First-principles data

## ZnHgMgTe3 [P3m1]
r²SCAN results
elastic stiffness constant C13: 26.70 GPa
elastic stiffness constant C33: 71.94 GPa
elastic stiffness constant C44: 13.66 GPa
Hill-averaged Poisson ratio: 0.331
polycrystalline longitudinal sound velocity: 3.313 km s⁻¹
vt (polycrystal): 1.667 km s⁻¹